Simulation summary

According to r2SCAN+rVV10, Ca2TeIBr [R3m] has a formation enthalpy of -2.01 eV atom⁻¹.